DFT results

r2SCAN meta-GGA predicts that PtCu3Zn in C2/m has a reflectivity (450 nm) of 56 %, a reflectivity (550 nm) of 60 %, a reflectivity (633 nm) of 66 % and a reflectivity (650 nm) of 67 %.
r2SCAN meta-GGA predicts that ordered W₀.₂₅Mo₀.₇₅ in #71 has a shear modulus G of 135 GPa, a Young's modulus E of 351 GPa, a Poisson ratio of 0.29, a calculated density of 12.5 g cm⁻³, a bulk modulus −V(∂P/∂V) of 285 GPa and a universal elastic anisotropy index of 0.16.
r2SCAN meta-GGA predicts that Hf₅Fe₄Ni in #123 has a mean net atomic charge of Hf from Bader analysis of 1.30 e, a mean net atomic charge of Fe from Bader analysis of -1.29 e and a mean net atomic charge of Ni from Bader analysis of -1.33 e.
r2SCAN meta-GGA gives WRu₂Pt₄ in #12 an interband part of Im ε(ω) at a photon energy of 3 eV of 21 and an interband part of Im ε(ω) at a photon energy of 5 eV of 7.2.